{"formula": "hexagonal La2O3", "sg": "P-3m1", "case": "interstitial H next to interstitial O, in its lowest form at each charge", "xc": "r2SCAN meta-GGA", "remark": "the same atoms are lower as another defect; the pair may not be bound; not checked against measurements", "relaxation volume (charge +2, Fermi level at the valence band top) [Å³]": 22.8, "relaxation volume (charge +2, Fermi level at the conduction band bottom) [Å³]": 23.4}
{"formula": "B4 ZnO", "case": "zinc vacancy next to fluorine on the oxygen site (V_Zn–F_O), most stable configuration of each charge state", "xc": "HSEsol", "remark": "not checked against measurements", "relaxation volume (charge +1, Fermi level at the valence band top) [Å³]": 7.1, "relaxation volume (charge +1, Fermi level at the conduction band bottom) [Å³]": 9.4, "slope of the formation energy with tensile biaxial strain in the (001) plane (charge +1, Fermi level at the valence band top) [meV/%]": -103, "slope of the formation energy with tensile strain under uniaxial stress along [100] (charge +1, Fermi level at the valence band top, minimum over orientations) [meV/%]": -32, "slope of the formation energy with tensile strain under uniaxial stress along [100] (charge +1, Fermi level at the valence band top, maximum over orientations) [meV/%]": -22}
{"formula": "InGaZnO4", "sg": "P2/m", "case": "Li on Zn's site next to Sn on In's site, with its cations ordered, in its lowest form at each charge", "xc": "HSEsol", "remark": "the pair may not be bound; not checked against measurements", "relaxation volume (charge +2, Fermi level at the valence band top) [Å³]": 3.2, "relaxation volume (charge +2, Fermi level at the conduction band bottom) [Å³]": 10.5}
{"formula": "4H-SiC", "sg": "P6_3mc", "case": "aluminum on the silicon site (Al_Si), most stable configuration of each charge state", "xc": "r2SCAN meta-GGA", "remark": "not checked against measurements", "relaxation volume (charge -1, Fermi level at the valence band top) [Å³]": 3.7, "relaxation volume (charge -1, Fermi level at the conduction band bottom) [Å³]": 3.3, "slope of the formation energy with tensile biaxial strain in the (001) plane (charge -1, Fermi level at the valence band top) [meV/%]": -63, "slope of the formation energy with tensile strain under uniaxial stress along [100] (charge -1, Fermi level at the valence band top) [meV/%]": -25}